Calculations on Ti-site Mo (Mo(Ti)) in TiTa₅ in P2₁/m (1 in 4) with PET-OMat-S (machine-learned potential) yield an energy of substitution of -0.51 eV.
With optB88-vdW, we obtain for Zr-site Y (Y(Zr)) in ZrTa₂SiC₄ in P3m1 (1 in 4) (remark: doubtful: it includes the strain energy of another functional's geometry) an energy of substitution of 0.70 eV.
Calculations on Ga-site Al (Al(Ga)) in LaZn₅Ga₂ in Immm (1 in 8) with PBEsol yield an energy of substitution of 0.29 eV.
Calculations on Al-site Zn (Zn(Al)) in Ir₃RhAl₄ in I4/mmm (1 in 16) with HSE06 yield an energy of substitution of 0.89 eV.
Calculations on Hg-site Cd (Cd(Hg)) (9-fold site) in CsHg in P-1 (1 in 16) with PBEsol yield an energy of substitution of 0.47 eV.
With MACE-MPA-0+D3(BJ) (machine-learned potential), we obtain for As-site Bi (Bi(As)) in As₂Te₃ in P-1 (1 in 18) an energy of substitution of -0.31 eV.
Calculations on Ga substituting for Al (next to 3 As and 1 Sb) in In5Al2As4Sb3 in Cm (1 in 6) with r²SCAN+rVV10 (remark: doubtful: it includes the strain energy of another functional's geometry) yield an energy of substitution of 0.31 eV.
Calculations on Ir-site Sb (Sb(Ir)) in arsenopyrite-type IrN₂ (1 in 16) with r²SCAN+D3(BJ)-ATM yield an energy of substitution of 1.80 eV.
Calculations on Ge-site B (B(Ge)) (site 5 of 6) in GeS₂ in Pc (1 in 12) with r2SCAN (remark: doubtful: it includes the strain energy of another functional's geometry) yield an energy of substitution of 1.07 eV.
With rVV10, we obtain for Te-site Cl (Cl(Te)) in CoTe in P4/nmm (1 in 16) an energy of substitution of 0.17 eV.
Calculations on I substituting for Se (site 1 of 3) in Rb2Sb2SSe3 in P1 (1 in 12) with LDA (remark: doubtful: it includes the strain energy of another functional's geometry) yield an energy of substitution of -0.21 eV.
With PBEsol, we obtain for C-site B (B(C)) (site 1 of 4) in ordered Ge₁.₇₅Si₁.₂₅C in P1 (1 in 8) an energy of substitution of -1.33 eV.
With PBEsol, we obtain for Er substituting for Mg (4-fold site) in Mg3Nb6O11 in P-3m1 (1 in 6) (remark: doubtful) an energy of substitution of -0.69 eV.
Calculations on Se-site Br (Br(Se)) in BeAg₂GeSe₄ in I-4 (1 in 16) with HSE06 yield an energy of substitution of 0.55 eV.
With MACE-MPA-0 (machine-learned potential), we obtain for Cr substituting for Fe (site 2 of 2) in MnFe3Al4 in P4/mmm (1 in 12) an energy of substitution of 0.76 eV.
With r2SCAN, we obtain for Ga-site Sn (Sn(Ga)) (site 1 of 7) in Ga₇P₂Sb₅ in Cm (1 in 21) an energy of substitution of 1.25 eV.
With HSE06, we obtain for Pt-site Re (Re(Pt)) in 1T-PtS₂ in P-3m1 (1 in 9) (remark: doubtful: it includes the strain energy of another functional's geometry) an energy of substitution of 0.85 eV.
Calculations on Zr-site Ru (Ru(Zr)) in tetragonal ZrO₂ (1 in 16) with PET-OMat-S (machine-learned potential) yield an energy of substitution of 8.66 eV.
With HSE06, we obtain for Sn-site Ge (Ge(Sn)) (site 4 of 5) in AuCu₆Sn₅ in Pm (1 in 10) (remark: doubtful: it includes the strain energy of another functional's geometry) an energy of substitution of -0.33 eV.
With PET-OMat-S (machine-learned potential), we obtain for Nb-site Ti (Ti(Nb)) in Nb₂V₃Al in P6₃/mmc (1 in 12) an energy of substitution of 0.18 eV.
Calculations on Bi-site Ru (Ru(Bi)) in SrBi₂O₆ in P-31m (1 in 6) with PBEsol yield an energy of substitution of -0.30 eV.
Calculations on In-site Hg (Hg(In)) in Ag₅InSn in C2/c (1 in 4) with HSE06 yield an energy of substitution of 0.19 eV.
With r2SCAN, we obtain for Re substituting for Mo in Zr6MoAg in C2/m (1 in 4) an energy of substitution of -0.65 eV.
Calculations on O-site N (N(O)) in Rb₂IrO₂F₄ in C2/m (1 in 8) with r2SCAN (remark: doubtful) yield an energy of substitution of 2.80 eV.